monoclinic hafnium oxide, Hg atom occupying a Hf lattice site, net spin 1 μB at charge +1 and 0 μB at charge 0
functional: DD-r2SCAN + one-dimensional multiphonon theory with HSE06 coupling
remark: the host also self-traps holes; such values missed their lab check badly, and real capture can be far faster
direct multiphonon-emission cross section for valence-band hole capture at 300 K, q = 0: 1.1e-16 cm²